Computed values

We ran r2SCAN meta-GGA on Na2UO4 (Pbam) and found that its formation energy is -2.8 eV/atom. Experimentally, Na2UO4 (Pbam) has a formation enthalpy of -1897.7 kJ/mol (α, 298 K, recommended average of five determinations, solution calorimetry). We ran r2SCAN meta-GGA on GaPdSc (Pnma, No. 62) and found that its formation energy is -0.9 eV/atom. When CaPtSi2 (Cmcm) is calculated with r2SCAN meta-GGA, the formation energy is -0.9 eV/atom. We ran r2SCAN meta-GGA on NbGe2 (P6222) and found that its formation energy is -0.3 eV/atom. Measurements on it find a formation enthalpy of -20.8 kcal/mol (298 K). We ran r2SCAN meta-GGA on Al35N36W (Cm, No. 8) and found that its formation energy is -1.5 eV/atom. When Ni2Pb (P63/mmc) is calculated with r2SCAN meta-GGA, the formation energy is 0.3 eV/atom. We ran r2SCAN+rVV10 on Ag3BaCa (Cmcm, No. 63) and found that its formation energy is -0.2 eV/atom. We ran r2SCANh on CdMg2S3 (Fdd2, No. 43) and found that its formation energy is -1.4 eV/atom. We ran GGA-PBEsol on LaNiO3 (R-3c) and found that its formation energy is -2.2 eV/atom. We ran vdW-DF3-opt2 on HfTe2 (P-3m1, No. 164) and found that its formation energy is -0.8 eV/atom. We ran r2SCAN meta-GGA on Al6Lu17O36W (P1, No. 1) and found that its formation energy is -3.6 eV/atom. When BaSiP2 (I-42d) is calculated with r2SCAN meta-GGA, the formation energy is -0.8 eV/atom. We ran r2SCAN+rVV10 on Ba3In2P4 (C2/c, No. 15) and found that its formation energy is -1.0 eV/atom. We ran r2SCAN+rVV10 on Co3Ga2Ge2 (Immm, No. 71) and found that its formation energy is -0.1 eV/atom. We ran r2SCAN+rVV10 on Eu2GePd (Amm2, No. 38) and found that its formation energy is -0.7 eV/atom. We ran r2SCAN+rVV10 on BaZnSnS4 (Fdd2) and found that its formation energy is -1.2 eV/atom.